## Ru4AlGe3 (R3), (02-21) surface
r2SCAN results
surface energy per unit area: 2.13 J m-2

## A15 Mo3Pt (Pm-3n, no. 223), (310) facet
r2SCAN+rVV10 results
surface energy per unit area: 3.31 J m-2

## WC-type MoN (P-6m2, no. 187)
r2SCAN results
A({0001})/A_total from the Wulff construction: 9.7 %

## Mg3Pd4Sb (magnesium palladium antimonide) (R-3m, no. 166)
r2SCAN+rVV10 results
cell volume per atom: 16.2 Å^3/atom

## Hf15HgC8N8 (P1)
r2SCAN results
cell volume per atom: 12.2 Å^3/atom

## KCu4Se3 (potassium copper selenide) (P4/mmm, no. 123)
r2SCAN results
magnetic moment per atom: 0.00 μB/atom

## YZr3N4 (yttrium zirconium nitride) (C2/m, no. 12)
r2SCAN results
density: 6.91 g/cc
formation energy ΔE_cp relative to the most competing phases: 19 meV per atom
crystal binding energy relative to isolated atoms: 6.99 eV per atom
DOS at E_F: 0.30 per eV per atom

## HfMn6Ge6 (hafnium manganese germanide) (P6/mmm, no. 191)
r2SCAN results
magnetic moment per atom: 0.00 μB/atom